DFT results

| Crystal | Symmetry | Functional | Density of states within about 0.2 eV of the Fermi energy [states/eV per atom] |
|---|---|---|---|
| CdAu5Al | P4/mmm, #123 | HSE06 | 0.289 |
| NiVP2 | P63/mmc, #194 | HSE06 | 0.304 |